DFT results

## amorphous InGaZnO4, In atom (with a share of the trapped electrons; neighbours O at 2.09, 2.20 and 2.22 Å; nearest metal Zn at 2.91 Å; 3.87 Å from the defect) at interstitial H (charge -1; as a hydroxyl; nearest metals Zn at 2.3 Å, Ga at 2.5 Å, Zn at 2.8 Å, Ga at 2.9 Å and Ga at 3.2 Å)
HSE06 ΔSCF on r2SCAN geometries results
remark: not checked against measurements; a learned potential made the glass; it may ionize in a larger cell; metals trap two of the electrons, and in HSE06 such forms are almost never as stable as charge +1; includes a lasting rearrangement of the glass; without the cell's charged background, about 0.2 eV higher per unit of positive charge
In 3d XPS binding energy shift vs. the mean over In atoms in the defect-free film: -0.89 eV